Crystal  Space group  System  Functional  Remark  Result
CdKCs2F6  C2/m  -  HSE06 hybrid DFT  -  average DOS within approximately ±0.2 eV of the Fermi level 0.938 states/eV per atom
Al2NP  Pmc2_1  -  PET-MAD-S 1.6+D3(BJ) (machine-learned potential)  -  average volume per atom 14.6 Å³ per atom
AlGa3P2Sb2  Cmm2  +1.5% uniaxial strain along [001]  B3LYP  -  lowest optical-branch frequency at the BZ center (negative for an imaginary mode) 77.36 cm⁻¹
InHf2Mg  C2/m  -  PET-OMAD-S (machine-learned potential)  -  average volume per atom 20.7 Å³ per atom
rhombohedral Ca3SiO5  R3m  -0.5% uniaxial strain along [0001]  r2SCAN meta-GGA  without LO-TO splitting  ω_max(Γ) 976 cm⁻¹
Sc2MgGeN4  I-42m  -  RS-DDH  -  calculated band gap Eg 4.17 eV
rock-salt AlN  -  -2% biaxial strain in the (110) plane  GGA-PBEsol  -  strain energy per atom 14.94 meV per atom; avg. in-plane stress (+ = tension) -14.76 GPa
Au3SF2  Immm  +2.4% uniaxial strain along [100]  r2SCAN+D3(BJ)  without LO-TO splitting  ω_max(Γ) 353 cm⁻¹